Q: What does r²SCAN+rVV10 give for orthorhombic Cs2PdPt2S4 (space group Fmmm) (species: O2)?
A: The energy released on O2 uptake is 4.94 eV per molecule and the first-step gravimetric O2 capacity is 4.8 %.

Task: estimate the r2SCAN result for KSrTaO4 (space group I4mm).
Answer: computed smallest valence-to-conduction band separation at the same k-point 2.78 eV

Task: estimate the VASP (PBEsol with hybrid band edges) result for a crystal of GaSe with zinc doping of 10^18.7 per cm³, thermally annealed at 600 °C following 900 °C growth at anion share 1 under hydrogen at 10^0 bar (remark: in holes, at the solubility limit).
Answer: log₁₀(doping limit/cm⁻³) 15.70

Q: What does r2SCAN give for hexagonal Y3IrPt2Sn3 (11-21) (space group P-62m)?
A: The E_ad (intact CH4, r2SCAN) is -0.19 eV and the adsorption energy ΔE_ads of CH4 dissociated into neighboring fragments, calculated with r2SCAN is 0.11 eV.

Q: What does VASP (PBE, k-mesh) give for OV⁰ in 3C-SiC at (−1, −1, −1)% strain?
A: The ZPL energy is 1.154 eV and the Huang–Rhys parameter S is 1.46.

Q: What does r2SCAN give for Al2O3: α-Al2O3 with 1 Ga and 1 O added, and 1 Al removed, structure 140101?
A: The energy relative to the initial configuration is -0.23 eV.

Q: What does r²SCAN+rVV10 give for trigonal CuScS2 (10-11) (space group P3m1) (remark: may be polar)?
A: The surface energy per unit area is 0.8 J/m^2.

Task: estimate the HSE06+D3 result for orthorhombic TaTeF2 (space group Immm).
Answer: volume per atom 20 Å³/atom